Crystal, Symmetry, Theory, Bulk modulus [GPa]
triclinic Al2Sn4O11, No. 2, SevenNet-l3i5+D3(BJ) (machine-learned potential), 131